monoclinic ZrO2 (space group P21/c), N on O's site, charge +2, spin 1/2, on the O site with 3 Zr at a mean 2.09 Å, about C1 symmetry, nucleus: O with 1 N at 1.38 Å and 3 Zr at 2.29 to 2.30 Å, 1.38 Å from the atom with the most spin / r2SCAN on HSE06 geometries (remark: in a test radical the isotropic part was over 25% off the all-electron value) / isotropic ¹⁷O hyperfine coupling a: -24.3 MHz / axial ¹⁷O hyperfine coupling b (A∥ = a + 2b): -22.7 MHz
a-SiO₂ (4.1 OH/nm²), (cyclopentadienyl)trimethoxohafnium adsorbed, 10 Pa gas pressure, 1.45 nm² cell / transition-state theory on HSE06-D3(BJ)//r2SCAN+rVV10 (remark: not checked against measurements; one patch of a glass that a learned potential made; the slab has a lower form) / log10 of the equilibrium fractional coverage by the intact molecule, ignoring reactions (250 °C): -3.7
β-Si₃N₄(0001) with 6.0 NH₂/nm² and 6.0 NH/nm², band of the antisymmetric C-H stretch of CH3 bonded to N (the lower in wavenumber of 2 such; 3 modes per cell) at the reacting site after the step N-H* + Hf(NMe2)4 → N-Hf(NMe2)3* + HNMe2, cell area 1.5 nm² / PBEsol (remark: the product may have lower forms) / mean length of the stretching bonds: 1.115 Å
Ni(iPr-amd)2 adsorbed on Al/Ni-terminated NiAl(110) precovered with 2.4 CH3 per nm², 1.64 nm² cell, iPr-amd: N,N'-diisopropylacetamidinate / rev-vdW-DF2 / shortest bond from adsorbate N to surface Al: 2.11 Å / longest C-C bond length within the adsorbate: 1.53 Å / longest Ni-N bond length within the adsorbate: 2.03 Å / longest C-N bond length within the adsorbate: 1.52 Å
the gas-phase dissociative electron attachment e⁻ + SeO2Br → SeO2 + Br⁻ / ωB97M-V//ωB97X-D3(BJ) (remark: not checked against measurements) / thermochemical threshold energy at 0 K: -3.15 eV
Ge–O bond cleavage in Ge(OH)₂F-OGe(OH)₃ (a cluster model of GeO₂) by HF together with H₃O⁺ in aqueous solution, 3 more waters included explicitly, 1 mol dm⁻³ etchant with its components already associated, proceeds associatively / r2SCAN-D4/SMD//B3LYP-D4 (remark: this method missed its lab check) / Gibbs energy barrier at 25 °C (largest rise from the reactants or any minimum reached first): 29.0 kJ/mol / log10 of the Eyring rate per bond in s⁻¹ (25 °C, 1 mol/L of preassociated etchant): 7.7
layered hexagonal (held flat) GaN, clamped to the wurtzite phase's (0001) plane at +2% biaxial strain / LDA (remark: not checked against measurements) / lattice constant a: 3.216 Å / lattice constant c: 4.828 Å
neon–bromine neutral-atom pair in isolation, lowest electronic state found, positive when Br carries the partial positive charge / scalar-relativistic r2SCAN / dipole moment (0.45 Å apart): 0.46 D / dipole moment (0.5 Å apart): -0.49 D / dipole moment (0.6 Å apart): -0.16 D / dipole moment (0.7 Å apart): 0.00 D / dipole moment (0.8 Å apart): -0.30 D / dipole moment (0.9 Å apart): -0.64 D
gas-phase abstraction MoH2Cp2 + OH → MoHCp2 + H2O / PW6B95-D3(BJ)//ωB97X-D3(BJ) (remark: the same calculation in ωB97M-V missed its lab check on transition metals' reaction enthalpies) / reaction enthalpy at 298 K: -207.6 kJ/mol
B2H6 adsorbed on bare InP(110), coverage 0.68 per nm², intact / rev-vdW-DF2//r2SCAN+rVV10 (remark: the same calculation in r2SCAN+rVV10 missed its lab check) / adsorption energy (negative if bound): -0.33 eV
gallium zinc oxide (amorphous, 1 Ga per 2 Zn), O atom (bonded to 1 Ga and 3 Zn; to 4 Zn without the defect; 2.38 Å from the defect) at an O vacancy (charge 0; the missing O was bonded to 2 Ga and 1 Zn; nearest metals Ga at 1.6 Å, Ga at 1.6 Å, Zn at 2.9 Å, Zn at 3.4 Å and Zn at 3.4 Å) / HSE06 on r2SCAN geometries (remark: such values missed their lab check; a learned potential made the glass; includes a lasting rearrangement of the glass; the sign means little, as η is near 1) / quadrupole coupling C_Q of ¹⁷O: 2.23 MHz
Al₅Mo (space group R3̄c), molybdenum-on-aluminum antisite (MoAl), multiplicity-18 lattice site with local symmetry .2 / r2SCAN / relaxation volume (192-site supercell): 1.7 Å³